Crystal, Case, Method, Remark, Stable charge state at the VBM of GaN [e], Stable defect charge state at EF = EC of GaN [e]
Ga on Si's site near the interface of Si3N4 on the polar faces of GaN, "4.0 Å into the amorphous Si3N4 from interface 1, the Ga face, (0001), of GaN against Si3N4, at a site bonded to 4 N", DFT-HSE06, one site in one model; shallow levels aren't counted; its rebonding leaves an atom further out short of a bond, 1, -1